| compound | symmetry | case | functional | result | measured |
|---|---|---|---|---|---|
| orthorhombic K2Ge3O7 | Cmc21 | - | r²SCAN+rVV10 | density 3.27 g/cm³; cohesive energy 4.69 eV/atom | - |
| hexagonal Hf3AlB4 | P-6m2 | - | r2SCAN meta-GGA | density 10.15 g/cm³; energy above competing phases 35 meV/atom; cohesive energy 6.82 eV/atom; states at Fermi level 0.26 per eV per atom | - |
| cubic Ca2MgTl | Fm-3m | - | r2SCAN meta-GGA | density 4.41 g/cm³; cohesive energy 2.32 eV/atom; states at Fermi level 0.458 per eV per atom | - |
| tetragonal Ba2HfS4 | I4/mmm | - | r²SCAN+rVV10 | density 5.06 g/cm³; energy above competing phases 1 meV/atom; cohesive energy 5.61 eV/atom | - |
| tetragonal Zr2AuIn | I4/mmm | - | DFT (PBEsol) | density 10.29 g/cm³; states at Fermi level 0.96 per eV per atom | - |
| rhombohedral TlBS2 | R-3m | - | r²SCAN+rVV10 | density 5.66 g/cm³; energy above competing phases -30 meV/atom; cohesive energy 4.26 eV/atom | - |
| trigonal HgCd2S3 | P3m1 | - | r²SCAN+rVV10 | density 5.60 g/cm³; energy above competing phases 129 meV/atom; cohesive energy 2.58 eV/atom | - |
| ZrOsP | P-62m | - | DFT (PBEsol) | density 11.48 g/cm³; states at Fermi level 0.70 per eV per atom | - |
| rhombohedral Y2O3 | R-3c | - | DFT (PBEsol) | density 5.25 g/cm³ | Y2O3 (Ia-3): density 5.01 g/cm³ (theoretical density) |
| tetragonal Hg2SnS4 | I-4 | - | r2SCAN meta-GGA | density 5.95 g/cm³; energy above competing phases 43 meV/atom; cohesive energy 2.59 eV/atom | - |
| tetragonal Nb3Be2 | P4/mbm | - | DFT (PBE) | density 6.90 g/cm³; energy above competing phases -8 meV/atom; cohesive energy 5.82 eV/atom; states at Fermi level 0.91 per eV per atom | - |
| rhombohedral LuAgSe2 | R-3m | - | r2SCAN meta-GGA | density 7.83 g/cm³; energy above competing phases 33 meV/atom; cohesive energy 4.39 eV/atom | LuAgSe2 (orthorhombic, AgErSe2 type, P212121): density 7.64 g/cm³ (X-ray density) |
| Li3Ru2CuSi2 | P-4m2 | - | DFT (PBEsol) | density 5.83 g/cm³; states at Fermi level 0.25 per eV per atom | - |
| orthorhombic CaMg2Pd | Cmcm | - | r2SCAN meta-GGA | density 3.51 g/cm³; energy above competing phases -10 meV/atom; cohesive energy 2.88 eV/atom; states at Fermi level 0.54 per eV per atom | - |
| CsKAu2 | P-6m2 | - | r²SCAN+rVV10 | density 6.48 g/cm³; energy above competing phases 42 meV/atom; cohesive energy 2.59 eV/atom; states at Fermi level 0.34 per eV per atom | - |
| tetragonal Ba2AgF6 | I4/mmm | - | r²SCAN+rVV10 | density 5.78 g/cm³; energy above competing phases 33 meV/atom; cohesive energy 4.67 eV/atom; states at Fermi level 0.07 per eV per atom | - |
| cubic Zr6PdAl | Pm-3 | - | r²SCAN+rVV10 | density 6.89 g/cm³; energy above competing phases 51 meV/atom; cohesive energy 5.80 eV/atom; states at Fermi level 1.19 per eV per atom | - |
| tetragonal TbNi2Sb2 | P4/nmm | - | r2SCAN meta-GGA | density 9.00 g/cm³; energy above competing phases 93 meV/atom; states at Fermi level 0.39 per eV per atom | - |
| rhombohedral W3NiP4 | R3m | - | r2SCAN meta-GGA | density 10.84 g/cm³; energy above competing phases 141 meV/atom; cohesive energy 5.59 eV/atom; states at Fermi level 0.29 per eV per atom | - |
| rhombohedral MoZn9 | R-3m | - | DFT (PBEsol) | density 7.78 g/cm³; states at Fermi level 0.21 per eV per atom | - |
| monoclinic Na2CS3 | C2/c | - | r²SCAN+rVV10 | density 1.68 g/cm³; cohesive energy 3.70 eV/atom | - |
| hexagonal YbAuIn | P-62m | - | r2SCAN meta-GGA | density 11.66 g/cm³; energy above competing phases -43 meV/atom; cohesive energy 3.42 eV/atom; states at Fermi level 0.95 per eV per atom | - |
| trigonal Tl2Pb2Ge2O7 | P-3m1 | - | r2SCAN meta-GGA | density 7.57 g/cm³; energy above competing phases 17 meV/atom; cohesive energy 4.31 eV/atom | - |
| C15 LaNi2 | - | - | r²SCAN+rVV10 | density 8.85 g/cm³; energy above competing phases 12 meV/atom; cohesive energy 4.94 eV/atom; states at Fermi level 0.50 per eV per atom | - |
| LiAsP2O7 | P1 | no spin | r2SCAN meta-GGA | density 3.23 g/cm³; cohesive energy 4.89 eV/atom | - |
| cubic Ti2FeRu | Fm-3m | - | DFT (PBEsol) | density 7.87 g/cm³; states at Fermi level 0.24 per eV per atom | - |
| orthorhombic KP2N3F2 | Pnc2 | - | r2SCAN meta-GGA | density 2.85 g/cm³; energy above competing phases 12 meV/atom; cohesive energy 4.47 eV/atom | - |
| tetragonal MgZnGe2As4 | I-4 | - | r²SCAN+rVV10 | density 4.75 g/cm³; energy above competing phases 19 meV/atom; cohesive energy 3.25 eV/atom | - |
| LuScS2 | Pmmn | - | r2SCAN meta-GGA | density 6.36 g/cm³; energy above competing phases 8 meV/atom; cohesive energy 5.65 eV/atom; states at Fermi level 0.46 per eV per atom | - |
| cubic Rb2ZrBr6 | Fm-3m | - | r²SCAN+rVV10 | density 4.14 g/cm³; energy above competing phases -78 meV/atom; cohesive energy 3.70 eV/atom | - |
| CrB-type VB | Cmcm | - | DFT (PBE) | density 5.65 g/cm³; energy above competing phases -53 meV/atom; cohesive energy 6.67 eV/atom; states at Fermi level 0.31 per eV per atom | density 5.6 g/cm³ (specific gravity) |
| cubic Na3AuO | Pm-3m | - | r²SCAN+rVV10 | density 5.10 g/cm³; energy above competing phases 52 meV/atom; cohesive energy 2.91 eV/atom | - |